a collision-limit estimate on r2SCAN-D4//PBE0-D3(BJ) with Lindemann falloff predicts that the gas-phase reaction AlH2(Me-amd) → AlH2(CH3NC(CH3)NCH2) + H (Me-amd: N,N'-dimethylacetamidinate) (remark: not checked against measurements) has a log10 of an upper bound on the rate constant in s⁻¹ (300 °C, in 100 Pa of N2) of -14.8.